Crystal; Space group; Functional; V/N [Å^3/atom]
SrInO₄N; P2₁/m, No. 11; r2SCAN; 14
PtCr₆; C2/m, No. 12; r2SCAN; 13